With DFT (LDA), we obtain for ordered Si1.5Ge0.5C (Cm) (+1.5% biaxial strain in the (001) plane, other dimensions held) an average DOS within approximately ±0.4 eV of the Fermi level of 0.139 states/eV per atom, an E(ε) − E(0) of 6.325 meV/atom and an average in-plane stress (tensile positive) of 5.059 GPa.

Calculations on InNi7O12 (Im-3) with N12 yield an average DOS within approximately ±0.4 eV of the Fermi level of 0.683 states/eV per atom and a largest single-site spin moment (m_max) of 0.019 Bohr magnetons.

With BEEF-vdW, we obtain for Ir4Pt6Ni2CuAu3 (P1) an average DOS within approximately ±0.4 eV of the Fermi level of 1.246 states/eV per atom.

Calculations on TaHf7N4 (P3m1) (+0.8% biaxial strain in the (0001) plane) with DFT (r2SCAN) yield an average DOS within approximately ±0.4 eV of the Fermi level of 0.517 states/eV per atom, an E(ε) − E(0) of 2.487 meV/atom and an average in-plane stress (tensile positive) of 3.337 GPa.

Calculations on CrPt2Zn (P4/mmm) with DFT (r2SCAN) yield an average DOS within approximately ±0.4 eV of the Fermi level of 0.634 states/eV per atom, a Voigt–Reuss–Hill shear modulus of 82.58 GPa, a modulus of elasticity (Hill average) of 216.1 GPa, a largest single-site spin moment (m_max) of 3.142 Bohr magnetons, a Poisson's ratio (Hill) of 0.308 and a polycrystalline longitudinal sound velocity of 4.498 km/s.

With hybrid DFT (HSE06), we obtain for MnPd2Al4 (R-3m) (spins ferromagnetic) an average DOS within approximately ±0.4 eV of the Fermi level of 0.225 states/eV per atom, a spin polarization P close to the Fermi level of 17.82 % and a largest single-site spin moment (m_max) of 3.920 Bohr magnetons.

Calculations on TiRuAl (Amm2) (-1.5% uniaxial strain along [001]) with r2SCAN+rVV10 yield an average DOS within approximately ±0.4 eV of the Fermi level of 0.950 states/eV per atom.

Calculations on Sr3Sc2TiO9 (P-3m1) with vdW-DF2 yield an average DOS within approximately ±0.4 eV of the Fermi level of 0.702 states/eV per atom.